{"formula": "La2AuGe3", "sg": "Imm2", "xc": "r2SCAN", "bulk modulus [GPa]": 80}
{"formula": "InGaTe₅", "sg": "#82", "xc": "r²SCAN+rVV10", "formation energy [eV/atom]": -0.29}
{"formula": "Sc₂Mg₇N", "sg": "#164", "xc": "r2SCAN", "theoretical band gap [eV]": 0.00}
{"formula": "Mg₄Ta₂WO₁₂", "sg": "#148", "xc": "HSE06", "theoretical least direct gap [eV]": 4.67, "theoretical band gap with spin-orbit coupling [eV]": 4.42}